Computed values

According to RPA@PBEsol//r2SCAN+rVV10, Mo(CO)6 precursor or reactant on an unpassivated monoclinic HfO2(-111) surface (coverage 0.76 per nm², intact) (remark: not checked against measurements) has an adsorption energy (negative if bound) of -1.03 eV. According to rev-vdW-DF2//r2SCAN+rVV10, HfCl4 adsorbed on α-cristobalite SiO2(101) with 4.9 OCH3 per nm² (coverage 0.61 per nm², intact) (remark: not checked against measurements; distant slab atoms move, so it may depend on the cell's size) has an adsorption energy (negative if bound) of -0.74 eV. At the ωB97M-V//r2SCAN+rVV10 level, SiMe3(NMe2) adsorbed on diamond(100)-(2×1), with one H on each dimer atom (coverage 0.99 per nm², intact) (remark: not checked against measurements) shows an adsorption energy (negative if bound) of -0.65 eV. According to vdW-DF2, phenol adsorbed on bare W(110) (coverage 0.88 per nm², intact) (remark: the same calculation in r2SCAN+rVV10 missed its lab check) has an adsorption energy (negative if bound) of -0.83 eV. According to HSE06-D3//r2SCAN+rVV10, SF6 adsorbate on a clean amorphous InGaZnO4 substrate (coverage 0.86 per nm², intact) (remark: not checked against measurements; one small patch, and a learned potential made the glass) has an adsorption energy (negative if bound) of -0.39 eV. According to ωB97M-V//r2SCAN+rVV10, HfCp(NMe2)3 adsorbed on Si(100)-(2×1), with one H on each dimer atom (coverage 0.85 per nm², intact) (remark: not checked against measurements) has an adsorption energy (negative if bound) of -0.79 eV. At the RPBE-D3//r2SCAN+rVV10 level, pyrrole adsorbed on hydroxylated anatase TiO2(001), with 4.7 terminal OH per nm² (coverage 0.78 per nm², intact) (remark: not checked against measurements; the real surface's reconstruction is left out) shows an adsorption energy (negative if bound) of -0.60 eV. According to HSE06-D3//r2SCAN+rVV10, O2 on clean GaN(10-10) (coverage 1.01 per nm², intact) (remark: not checked against measurements) has an adsorption energy (negative if bound) of -0.65 eV. At the rev-vdW-DF2//r2SCAN+rVV10 level, Zr(NEtMe)4 adsorbed on bare MgO(100) (coverage 0.71 per nm², intact) (remark: not checked against measurements) shows an adsorption energy (negative if bound) of -1.34 eV. At the r2SCAN+rVV10 level, TiCl4 on F-passivated α-Al2O3(1-102) with 8.2 terminal and 8.2 bridging F per nm² (coverage 0.82 per nm², intact) (remark: not checked against measurements; the surface is metastable, as it has a lower form; at best metastable, as a reacted form is lower in r2SCAN+rVV10; a bond of the surface opens) shows an adsorption energy (negative if bound) of -1.68 eV. According to rev-vdW-DF2, adsorbed CH3I on Co/Si-terminated CoSi2(110) (remark: this method missed its lab check) has an adsorption energy (negative if bound) of -0.82 eV and a formation energy (against CH4(g), HI(g) and H2(g)) of -0.16 eV. At the RPBE-D3//r2SCAN+rVV10 level, HfCp(NMe2)3 adsorbed on fluorinated β-Ga2O3(010), with 2.9 terminal F and 8.7 bridging F per nm² (coverage 0.73 per nm², intact) (remark: not checked against measurements; the surface is metastable, as it has a lower form) shows an adsorption energy (negative if bound) of -2.49 eV.